First-principles data

- AgPt4(100) slab [I4/m, tetragonal], 9.4 Å thick film: DFT-r2SCAN E_vac − EF 5.2 eV
- Zr2S3Te [C2/m, monoclinic], Vac(Te)^{0}, supercell size: 36 atoms: r2SCAN+D3(BJ) average outward displacement of the defect's nearest neighbors 0.301 Å, maximum host-atom displacement 0.312 Å
- Fe3CrSb4 [P-3m1, trigonal], Bi(Sb) (next to 3 Cr and 3 Fe), 1 in every 16 substituted: DFT-r2SCAN (remark: doubtful: the run may have ended in a false, metastable or unconverged electronic or spin state) density of states within about 0.4 eV of the Fermi energy 0.668 states/eV per atom, spin polarisation near the Fermi level -26.84 %, M_tot per cell 42.4 μ_B, largest local magnetic moment (spin contribution) 3.442 μ_B
- GaZnPu [Imma, orthorhombic]: DFT-PBEsol density ρ 11.66 g cm⁻³, average nearest-neighbor distance 2.775 Å, unit-cell edge length a 5.167 Å, b 5.522 Å, cell length c 7.571 Å, Zn–neighbour distance averaged over the 6 closest atoms 2.645 Å
- Al3Cr(0001) slab [P63/mmc, hexagonal], 4.5 Å thick film: PBEsol+DMFT largest persistent d-electron local moment in the paramagnet 2.917 μ_B, highest instantaneous on-site magnetic moment of the d electrons 3.305 μ_B
- cinnabar HgTe, Zr(Hg), 1 in every 12 substituted: DFT-HSE06 (remark: doubtful: it includes the strain energy of another functional's geometry) substitution energy E_sub 0.0 eV
- chalcopyrite CdSiP2, Mn(Si), 1 in every 10 substituted: PBEsol+SOC M_tot per cell 3 μ_B, largest local magnetic moment (spin contribution) 2.976 μ_B, highest atom-resolved orbital moment mL in absolute value 0.001 μ_B
- La3Rh2In3 [P-62m]: DFT-PBEsol C33 92.80 GPa, C44 36.68 GPa, ν (Hill average) 0.343, polycrystalline longitudinal elastic wave velocity vl 3.675 km/s, transverse acoustic velocity vT in polycrystalline form 1.796 km/s, Debye temperature (elastic) 206.3 K
- ZrTi2N3 [P-3m1], O substituting for N (site 4 of 4), 1 in 24: r2SCAN+D3(BJ) density of states within about 0.4 eV of the Fermi energy 0.377 states/eV per atom
- TiHfGe2Se8 [I-4, tetragonal]: PBEsol+DMFT largest persistent d-electron local moment in the paramagnet 0.006 μ_B, highest instantaneous on-site magnetic moment of the d electrons 1.517 μ_B, quasiparticle mass enhancement 1.022
- V3Ba2O9 [P21, monoclinic], K(Ba) (10-fold site), 1 in every 4 substituted: DFT-HSE06 (remark: doubtful: it includes the strain energy of another functional's geometry) substitution energy E_sub 4.2 eV
- Sr3Al11 [C2/m], Ge substituting for Al (12-fold site), 1 in 22: DFT-HSE06 (remark: doubtful: the cells may differ in a second way, such as a distortion that only some of them made, so their differences needn't come from the stated change) density of states within about 0.4 eV of the Fermi energy 0.243 states/eV per atom
- SnTeS4, Vac(Te)^{0} in a sheet, supercell size: 36 atoms: HISS+SOC calculated maximum bandgap in the neighbourhood of the Fermi energy 0.967 eV, calculated energy gap between occupied and unoccupied states 0.324 eV
- Al5Cu3Ir2 [C2/m, monoclinic]: DFT-r2SCAN unit-cell edge length a 11.93 Å, b 4.108 Å, cell length c 7.020 Å, density ρ 8.258 g cm⁻³, average nearest-neighbor distance 2.490 Å, ∠(a, c) of the conventional cell 123.9 °
- SrP3 [C2/m, monoclinic], Sn(P) (site 2 of 4), 1 in every 24 substituted: DFT-r2SCAN (remark: doubtful) substitution energy E_sub 0.9 eV
- NbAgCs2S4 [P-1, triclinic], Cd(Ag), 1 in every 4 substituted: PET-OMat-S (machine-learned potential) substitution energy E_sub 0.2 eV